formula; symmetry; case; functional; remark; result
SrCaRhGa; R3m; -; PET-OMAD-S (machine-learned potential); -; lowest optical-branch frequency at the BZ center (negative for an imaginary mode) 84.05 cm⁻¹
Zr2TaAu2; I4/mmm; -; HSE06 hybrid DFT; -; atomic volume 19 Å³/atom
ScCuGa2; Cmcm; Ag_Cu center, 1 of 8 replaced; DFT (PBEsol); -; density of states N(E) averaged over approximately EF ± 0.4 eV 0.402 states/eV per atom
PrFe2Si2; I4/mmm; -; DFT (PBEsol); -; ΔEf -0.7 eV atom⁻¹
Co5Pd; P-3m1; -; DFT (PBEsol); -; ΔEf 0.1 eV atom⁻¹
BaMgBiH; P3m1; Bi_i× center, cell size N_atoms = 32; HSE06 hybrid DFT; -; "computed maximum bandgap in the neighbourhood of the Fermi energy 0.976 eV; computed highest occupied to lowest unoccupied eigenvalue gap 0.000 eV"
YbAl2Ge2; P-3m1; (0001) facet, film thickness 13.5 Å; r2SCAN meta-GGA; 4f levels left out; ionization energy 4.2 eV
Ga7AlSiAs7; P1; closely spaced impurity pair; DFT (PBEsol); doubtful; pairwise interaction energy ΔE_int (positive = repulsive) 0.004 eV
Zr5CuSb3; P63/mcm; Li substituting for Cu, 1 in 4; HSE06 hybrid DFT; -; substitution energy 0.9 eV
Ba2Cu3O5; Cmmm; (100) facet, film thickness 7.9 Å; DFT (PBEsol); -; computed bandgap energy 0.0 eV
SnGeSeTe; R3m; (11-20) facet, film thickness 4.2 Å; r2SCAN meta-GGA; -; "mean nearest-neighbour distance 2.676 Å; z_max − z_min of the slab's atomic positions 2.003 Å; minimum distance between any two atoms 2.599 Å"
L21 HfNi2Al; -; -; MS0; -; density of states N(E) averaged over approximately EF ± 0.4 eV 0.653 states/eV per atom
PdAuAg6; P-6m2; Ag_i× center, 24-atom supercell, referenced to the pure elements; rMS-RPBEl; doubtful: it includes the strain energy of another functional's geometry; formation energy 2.9 eV
Zr5N5O2; C2/m; neutral Zr vacancy (next to 5 N and 2 O), 36-atom cell; r2SCAN meta-GGA; -; density of states N(E) averaged over approximately EF ± 0.4 eV 0.150 states/eV per atom
Cd5SSe4; I4/m; -; DFT (PBEsol); -; ΔEf -0.5 eV atom⁻¹
Hg2Sb2O7; Fd-3m; V_O× center (4-fold site), cell size N_atoms = 44; r²SCAN0; -; "computed maximum bandgap in the neighbourhood of the Fermi energy 2.803 eV; computed highest occupied to lowest unoccupied eigenvalue gap 2.803 eV"
Nb5Ru6Pt; C2/m; Ta_Nb center (site 3 of 3), 1 of 10 replaced; HSE06 hybrid DFT; doubtful: the cells may differ in a second way, such as a distortion that only some of them made, so their differences needn't come from the stated change; substitution energy -0.4 eV
Pb5ZnS5Te; Cm; Bi substituting for S (site 1 of 5), 1 in 10; r2SCAN meta-GGA; -; "a 24.88 Å; b lattice parameter 4.228 Å; unit-cell edge length c 6.740 Å; mean dopant–neighbour distance over the 5 closest atoms 3.207 Å; change in average atomic volume 1.619 %"
1T-Ta2CS2; P-3m1; -; rVV10; -; density of states N(E) averaged over approximately EF ± 0.2 eV 0.266 states/eV per atom
LaTaO4; Cmc21; Pd substituting for Ta, 25% Pd; HSE06 hybrid DFT; -; net spin magnetic moment per cell 1 Bohr magnetons
Yb2AgAuIn4; Amm2; -; HSE06 hybrid DFT; -; ΔEf -0.5 eV atom⁻¹
Y5Sc3P8; R-3m; -; N12-SX; -; atomic volume 21 Å³/atom
Zr8C3N4; C2/m; N_i× center, cell size N_atoms = 30; HSE06 hybrid DFT; -; density of states N(E) averaged over approximately EF ± 0.4 eV 0.234 states/eV per atom
KAgSe; P4/nmm; (100) facet, film thickness 4.4 Å; HSE06 hybrid DFT; -; ionization energy 3.0 eV
Zr2Nb2C3; R-3m; (11-20) facet, film thickness 6.4 Å; r2SCAN meta-GGA; -; surface energy σ 2.8 J m⁻²
Nb2Ir2In; P4/mbm; Sn_In center, 1 of 6 replaced; r²SCAN+D3(BJ); -; substitution energy 0.2 eV
Ni3Sn4; P-1; -; r²SCAN+rVV10; -; density of states N(E) averaged over approximately EF ± 0.4 eV 0.405 states/eV per atom
Hg2SiGeO6; R-3; -; DFT (PBEsol); -; ΔEf -1.3 eV atom⁻¹
Pt2Pd8Bi; C2/m; -; DFT (PBEsol); -; bulk modulus B 198 GPa
Mg4ZnCdO6; Pm; -; SevenNet-l3i5+D3(BJ) (machine-learned potential); -; atomic volume 10 Å³/atom
Co5Al; P-62m; -; SevenNet-0 (machine-learned potential); -; lowest optical-branch frequency at the BZ center (negative for an imaginary mode) 130.6 cm⁻¹
Pd5Au2Zn2; C2/m; neutral Pd vacancy (next to 2 Au, 6 Pd and 4 Zn), 36-atom cell; r2SCAN meta-GGA; -; "avg. 1NN radial relaxation around the defect (+ outward, − inward) -0.055 Å; largest displacement of a host atom 0.201 Å"